Crystal	Space group	System	Functional	Remark	Result	measured
chalcopyrite AgInS2	-	[110] axis strained uniaxially by -1.5%	r2SCAN	-	computed smallest direct gap 0.818 eV	unstrained AgInS2 (chalcopyrite, I-42d): band gap 1.9 eV (direct, at unspecified low temperature, electroreflectance)
Li3MgPt4Zn4	Cm, #8	-	PBEsol	-	compression modulus 119 GPa	-
FeCu7	I4/mmm, #139	-	EAM (force field)	without LO-TO splitting	highest optical phonon frequency at Γ 277 1/cm	-
Ba2Ag2ZrSe4S	Cm, #8	-	MS0	-	ΔHf -1.38 eV/atom	-
P4Se2S3	C2/c, #15	-	HSEsol	-	strong-absorption onset (α = 10 μm⁻¹) 2.078 eV; optical reflectivity at a wavelength of 589 nm 32.58 %; 589 nm refractive index 3.573; 193 nm refractive index 2.341; optical constant k at λ = 193 nm 1.576	-
Na2InBiCl6	R3, #146	-	M05	-	computed bandgap 4.91 eV	-
Ba2AsTaO6	Fm-3m, #225	-	v2-sregTM	-	optical reflectivity at a wavelength of 589 nm 20.61 %; 589 nm refractive index 2.663; optical constant k at λ = 589 nm 0.000; 193 nm refractive index 1.752; optical constant k at λ = 193 nm 1.488	-
Ba2ZrSnO6	P4/mmm, #123	-	r2SCAN+rVV10	doubtful: it includes the strain energy of another functional's geometry	ΔHf -3.13 eV/atom	-
WRu5Al4	P4/mmm, #123	-	r2SCAN	-	mean atomic volume 13.6 Å³/atom	-
Y2Ge3Si2	C2/m, #12	-	PET-OMat-S (machine-learned potential)	-	min. optical phonon freq. at Γ (imag. as negative) 88.92 1/cm	-
full-Heusler ZrCo2Sn	-	-	LDA	doubtful: it includes the strain energy of another functional's geometry	ΔHf -0.40 eV/atom	-
CO2	Pnma, #62	pressure: 0.5 GPa	r2SCAN	-	electron effective mass m* 0.75 m_0	-